La2NiCu3 (Pmm2) / r2SCAN / resistivity ρ at 300 K 34.2 uOhm cm
L12 Mg3In (Pm-3m) / r2SCAN / resistivity ρ at 300 K 6.2 uOhm cm
AuNi5Sn2 (I4/mmm) / PBEsol / resistivity ρ at 300 K 21.5 uOhm cm
Hf4AuGeC2 (P-6m2) / PBEsol / resistivity ρ at 300 K 31.1 uOhm cm
ordered RuGe0.2Si0.8 (P4/mmm) / PBEsol / resistivity ρ at 300 K 5.0 uOhm cm
Cu3BS4 (I-42m) / r2SCAN / resistivity ρ at 300 K 31.4 uOhm cm
LiAg2Al (Fm-3m), in the YAg2Al lattice / PBEsol / resistivity ρ at 300 K 20.2 uOhm cm
hcp hafnium (P6_3/mmc), (10-10)-plane biaxial strain: +1% / PBEsol / resistivity ρ at 300 K 31.6 uOhm cm [observed: unstrained Hf (P63/mmc): resistivity = 33.7 μΩ cm (298 K)]